w-aluminum nitride, Si–S defect pair (Si$_{Al}$–S$_{N}$), lowest formation energy configuration for each q | DD-r²SCAN (remark: the pair may not be bound; not checked against measurements) | V$_{rel}$ (q = +2, E$_{F}$ = VBM) 9.6 Å^3 | relaxation volume at charge +2, Fermi level at the bottom of the conduction band 23.7 Å^3 | strain derivative of the defect formation energy, dE_f/dε, for biaxial tension in the (001) plane, q = +2, E$_{F}$ at the VBM -6 meV/% | dE_f/dε for uniaxial stress ∥ [100] (ε > 0 in tension, q = +2, E$_{F}$ = E$_{VBM}$, min. over orientations) -9 meV/% | formation energy change per unit tensile strain under [100] uniaxial stress, highest value over orientations, q = +2, E$_{F}$ at the valence band maximum 12 meV/%
titanium disilicide (TiSi$_{2}$) [Cmcm], one He atom captured by the Ti monovacancy, He coordinated by 10 Si | DFT-r2SCAN (remark: rough, from a coarse k-mesh) | defect relaxation volume -1.2 Å^3
ZB gallium(III) arsenide, Zr atom occupying a Ga lattice site, lowest formation energy configuration for each q | DD-r²SCAN | V$_{rel}$ (q = 0) 14.2 Å^3 | (dE_f/dε_∥)_min over orientations, (001) biaxial strain, tension positive, q = 0 -91 meV/% | (dE_f/dε_∥)_max over orientations, (001) biaxial strain, tension positive, q = 0 -47 meV/% | minimum ∂E$_{form}$/∂ε over orientations, uniaxial tension along [110] with lateral relaxation, charge state 0 -45 meV/% | dE_f/dε for uniaxial stress ∥ [110] (ε > 0 in tension, q = 0, max. over orientations) -23 meV/%
α-Al2O3 [R-3c], Y on Al's site next to Zr on Al's site, in its lowest form at each charge | DD-r²SCAN (remark: not checked against measurements) | V$_{rel}$ (q = +1, E$_{F}$ = VBM) 23.3 Å^3 | relaxation volume at charge +1, Fermi level at the bottom of the conduction band 31.4 Å^3 | strain derivative of the defect formation energy, dE_f/dε, for biaxial tension in the (001) plane, q = +1, E$_{F}$ at the VBM -715 meV/% | dE^f/dε under [100] uniaxial tension, charge state +1, E$_{F}$ = E$_{V}$ -252 meV/%
monoclinic zirconium oxide [P2$_{1}$/c], Ta–N defect pair (Ta$_{Zr}$–N$_{O}$), lowest formation energy configuration for each q | DFT-HSE06 (remark: the pair may not be bound; not checked against measurements) | V$_{rel}$ (q = +3, E$_{F}$ = VBM) 0.3 Å^3 | relaxation volume at charge +3, Fermi level at the bottom of the conduction band -1.4 Å^3
C [Fd-3m], Mg on C's site next to O on C's site, in its lowest form at each charge | DFT-HSE06 | V$_{rel}$ (q = -1, E$_{F}$ = VBM) 12.2 Å^3 | relaxation volume at charge -1, Fermi level at the bottom of the conduction band 11.4 Å^3 | (dE_f/dε_∥)_min over orientations, (001) biaxial strain, tension positive, q = -1, E$_{F}$ = E$_{VBM}$ -711 meV/% | upper bound over defect orientations of the formation energy change per unit tensile biaxial strain in the (001) plane, charge -1, Fermi level at VBM -470 meV/% | dE_f/dε for uniaxial stress ∥ [110] (ε > 0 in tension, q = -1, E$_{F}$ = E$_{VBM}$, min. over orientations) -425 meV/% | formation energy change per unit tensile strain under [110] uniaxial stress, highest value over orientations, q = -1, E$_{F}$ at the valence band maximum -219 meV/%
diamond cubic silicon [Fd-3m], Sb–Ga defect pair (Sb$_{Si}$–Ga$_{Si}$), lowest formation energy configuration for each q | DD-r²SCAN | V$_{rel}$ (q = 0) 14.1 Å^3 | strain derivative of the formation energy in charge state 0 under tensile biaxial strain in the (001) plane -110 meV/% | minimum ∂E$_{form}$/∂ε over orientations, uniaxial tension along [110] with lateral relaxation, charge state 0 -53 meV/% | dE_f/dε for uniaxial stress ∥ [110] (ε > 0 in tension, q = 0, max. over orientations) -50 meV/%
C-type scandium(III) oxide, W in an interstitial position, lowest-energy structure on the migration pathway | DFT-HSE06 (remark: not checked against measurements) | V$_{rel}$ (q = +2, E$_{F}$ = VBM) 13.7 Å^3 | relaxation volume at charge +2, Fermi level at the bottom of the conduction band 16.3 Å^3
zincblende zinc(II) sulfide [F-43m], Na–Al defect pair (Na$_{Zn}$–Al$_{Zn}$), lowest formation energy configuration for each q | DFT-r2SCAN (remark: not checked against measurements) | V$_{rel}$ (q = 0) 12.6 Å^3 | (dE_f/dε_∥)_min over orientations, (001) biaxial strain, tension positive, q = 0 -58 meV/% | (dE_f/dε_∥)_max over orientations, (001) biaxial strain, tension positive, q = 0 -46 meV/% | minimum ∂E$_{form}$/∂ε over orientations, uniaxial tension along [110] with lateral relaxation, charge state 0 -34 meV/% | dE_f/dε for uniaxial stress ∥ [110] (ε > 0 in tension, q = 0, max. over orientations) -22 meV/%
4H-SiC [P63mc], Be on Si's site next to N on C's site, in its lowest form at each charge | DFT-HSE06 (remark: not checked against measurements) | V$_{rel}$ (q = -1, E$_{F}$ = VBM) -3.8 Å^3 | relaxation volume at charge -1, Fermi level at the bottom of the conduction band -4.1 Å^3 | strain derivative of the defect formation energy, dE_f/dε, for biaxial tension in the (001) plane, q = -1, E$_{F}$ at the VBM 149 meV/% | dE^f/dε under [100] uniaxial tension, charge state -1, E$_{F}$ = E$_{V}$ 59 meV/%
cubic yttrium(III) oxide [Ia-3], vanadium atom occupying an Y lattice site, lowest formation energy configuration for each q | DD-r²SCAN (remark: not checked against measurements) | V$_{rel}$ (q = +1, E$_{F}$ = VBM) -15.0 Å^3 | relaxation volume at charge +1, Fermi level at the bottom of the conduction band -10.4 Å^3
diamond-cubic germanium, Sb-vacancy complex (V$_{Ge}$–Sb$_{Ge}$), lowest formation energy configuration for each q | DFT-HSE06 | V$_{rel}$ (q = -2, E$_{F}$ = VBM) -9.3 Å^3 | relaxation volume at charge -2, Fermi level at the bottom of the conduction band -25.5 Å^3 | (dE_f/dε_∥)_min over orientations, (001) biaxial strain, tension positive, q = -2, E$_{F}$ = E$_{VBM}$ 34 meV/% | upper bound over defect orientations of the formation energy change per unit tensile biaxial strain in the (001) plane, charge -2, Fermi level at VBM 95 meV/% | dE_f/dε for uniaxial stress ∥ [110] (ε > 0 in tension, q = -2, E$_{F}$ = E$_{VBM}$, min. over orientations) 4 meV/% | formation energy change per unit tensile strain under [110] uniaxial stress, highest value over orientations, q = -2, E$_{F}$ at the valence band maximum 89 meV/%